Computed values

HfOSe (space group #129); PBEsol; calculated band gap 0.70 eV
GaAl5Sb6 (space group #156); r2SCAN; calculated band gap 1.03 eV
TaMn (space group #221); HSE06; DOS within ~0.2 eV of EF 0.175 states/eV per atom; average vF 8.395 10⁵ m/s
Cs4BeBi2 (space group #166); r2SCAN; hole effective mass (harmonic mean over directions) 1.367 m_0